Calculated properties

Formula; Symmetry; Functional; Result
cubic TiGeF₆; Fm3̄m; r2SCAN+U; "electrons per atom (filled shells, F 2p) 5.5; band centre from the valence band top (filled shells, F 2p) -3.80 eV"
AgZnIn2; R-3m; DFT-r2SCAN; "mean Bader charge (Ag) -0.25 e; mean Bader charge (Zn) -0.04 e; mean Bader charge (In) 0.14 e"